Within r²SCAN, BaAl2Si2 in P-3m1, #164 is found to have a mean Bader basin volume (Ba) of 27.7 Å³, a mean Bader basin volume (Al) of 9.4 Å³ and a mean Bader basin volume (Si) of 37.4 Å³.